Calculated properties

HSE06-D3(BJ)//r²SCAN+rVV10 with a ωB97M-V cluster correction predicts that the etch step (*Ge)GeCl3 + H2O(g) → *GeH + GeCl3(OH)(g) (H2O breaking the last Ge-Ge back bond) on Ge(111) with a monolayer of H (one on each outermost Ge atom) (cell area 1.25 nm²) (remark: not checked against measurements) has a reactant adsorption energy (negative if bound) of -0.23 eV, a net energy change from isolated reactants to isolated products of 0.84 eV, an energy of the adsorbed products relative to the separated reactants of 0.43 eV and an energy required to desorb the volatile reaction product of 0.41 eV.

PBEsol ΔSCF on r²SCAN+rVV10 geometries predicts that an O atom (in a molecule with no bond to the surface; bonded to C; one of 2 alike) of intact adsorbed CoCp(CO)2 on amorphous InGaZnO4 with 6.9 OH groups/nm² (surface coverage 0.86 nm⁻²) (remark: its lab check passed, but had no case like this; one small patch, and a learned potential made the glass; the surface is metastable, as it has a lower form) has a binding energy E_b of the oxygen 1s level with respect to the vacuum level of the surface without adsorbates (calibrated to one measured line) of 538.60 eV and an O 1s core-level shift with respect to the substrate line of 3.96 eV.

r²SCAN gives an O atom (bonded to 3 In; 3.39 Å from the defect) at an O vacancy (charge +2; the missing O was bonded to 1 In and 2 Zn; nearest metals Zn at 2.0 Å, Zn at 2.1 Å, In at 2.3 Å, Zn at 3.2 Å and In at 3.6 Å) in a-InZnO (In:Zn = 5:1) (remark: not checked against measurements; a learned potential made the glass; without the cell's charged background, about 0.2 eV higher per unit of positive charge; with the core hole its sign may differ) an initial-state O 1s core-level shift (CLS) from the mean O binding energy in the defect-free film of -0.11 eV and a ΔE_B(O 1s, initial state) with respect to the same site in the defect-free cell of 0.22 eV.

GGA-PBEsol predicts that a (110) superlattice of perovskite BaTiO3 and BaSnO3 (1 and 1 cation planes in turn, stress-free, space group P4mm, pseudocubic axes a ≤ b) (remark: the same calculation in PBEsol on the r2SCAN+rVV10 structure missed its lab check) has a high-frequency dielectric constant along a of 5.23, a b-axis optical permittivity of 5.23 and an ε_∞ along c of 4.99.

binary-encounter-Bethe (BEB) theory on Hartree-Fock orbitals with an ωB97M-V threshold gives gaseous La(NH2)(OEt)2 (name: amidodiethoxolanthanum) (remark: not checked against measurements) a total electron-impact ionization cross section at 70 eV of 21.9 Å², a total electron-impact ionization cross section at 100 eV of 21.6 Å², a total electron-impact ionization cross section at 200 eV of 17.5 Å², a total electron-impact ionization cross section at 500 eV of 10.4 Å² and a total electron-impact ionization cross section at 1000 eV of 6.32 Å².

rev-vdW-DF2 predicts that the reaction Ru(CH2CHCHCH2)(PhEt)* → Ru(CH2CHCHCH2)* + PhEt* on Ru(10-15) precovered with 11.8 H per nm² (1.69 nm² cell, PhEt: ethylbenzene) (remark: this method missed its lab check on clean surfaces' barriers; an adsorbate's ring lies on the surface, and has nearly left its metal) has an activation energy from the adsorbed reactant of 0.19 eV.

LDA gives Ruddlesden-Popper Ba4Hf3O10 ((001) film at 0% biaxial strain, space group I4/mmm, the ideal Ruddlesden-Popper cell's axes a ≤ b) (remark: the same calculation in PBEsol on the r2SCAN+rVV10 structure missed its lab check; its symmetry isn't settled) a high-frequency dielectric constant along a of 4.59, a b-axis optical permittivity of 4.59 and an ε_∞ along c of 4.64.

optB88-vdW//rev-vdW-DF2 predicts that the reaction AlH(CH3)2* → Al(CH3)2* + H* on Al-terminated Al3Ta(110) precovered with 8.6 Cl per nm² (1.4 nm² cell) (remark: the same calculation in rev-vdW-DF2 missed its lab check on clean surfaces' barriers; the surface itself rearranges; the layer rearranges into a lower form than its reference; the layer has a lower arrangement that the search missed; counts from the reactant's rearranged layer; may include a further rebuilding of the surface; the barrier may be too low, as DFT didn't follow the whole path) has an activation energy from the adsorbed reactant of 0.11 eV.